DFT results

Si$_{3}$As$_{4}$ (P$\bar{4}$3m) | TPSS | average volume per atom: 21.7 Å³ per atom
Sc$_{6}$Al$_{2}$BO (Fm$\bar{3}$m) | DFT-r2SCAN | average volume per atom: 18.2 Å³ per atom